crystal, space group, case, functional, remark, result
InGaAl2N4, Pm, "Mg substituting for Al (site 2 of 2), 1 in 8", rSCAN, doubtful: it includes the strain energy of another functional's geometry, substitution energy 2.78 eV
TiNb2MoN4, P-3m1, "neutral molybdenum vacancy, 32-atom cell, from the pure elements", PBEsol, -, defect formation energy 1.87 eV
LaYAl2O6, R32, "cadmium incorporated on the aluminum sublattice, 1 in 8", LDA, -, substitution energy 8.58 eV
CdZn2O3, Cmc21, -, LDA, -, volume 12.8 Å³ per atom
ordered Cd0.5Hg0.5Se0.75Te0.25, Pm, "neutral tellurium vacancy, 32-atom cell, from the pure elements", PBE+D4, doubtful: it includes the strain energy of another functional's geometry, defect formation energy 0.93 eV
InGaNAs, P3m1, -, PBE, -, density of states within about 0.4 eV of the Fermi level 0.083 states/eV per atom
(10-10)-oriented ZrAlN2 surface, P-3m1, 7.8 Å film, PBE, -, calculated band gap 0.00 eV
(10-10)-oriented CuBi surface, P63/mmc, 11.3 Å film, PBEsol, -, surface energy 0.59 J/m²